tetragonal P42/nmc phase of ZrO2 with Al (3.12% of cation sites) and Ga (3.12% of cation sites), charge-balanced by vacancies on 1.56% of the O sublattice, stress-free, one quasi-random Zr30AlGaO63 cell / LDA (remark: not checked against measurements) / smallest of the three pseudocubic lattice parameters: 5.018 Å / intermediate edge length of the pseudocubic cell: 5.022 Å / longest pseudocubic lattice constant: 5.099 Å